Calculated properties

DFT (PBEsol) gives the Zr-Ag-Cd compound ZrAg2Cd (#225) a ρ_calc of 9.441 g/cc, a nearest-neighbor distance averaged over all atoms of 2.883 Å, a cell length a of 6.657 Å and an average Zr-site bond length (8 nearest neighbors) of 2.883 Å.